Computed values

Compound; Case; Theory; Shortest H(molecule)–H(inhibitor) distance [angstrom]; Elevation of the precursor's Ru above the highest non-hydrogen atom of the undisturbed layer [angstrom]; Bader charge of the adsorbate [e]
clean Cu(111); "bis(ethylcyclopentadienyl)ruthenium adsorbed on a full inhibitor layer of isopropanol (bound by iPrOH → C3H7O* + ½ H2; 3.4 per nm²), 1.48 nm² cell"; r2SCAN+rVV10; 2.29; 3.3; 0.01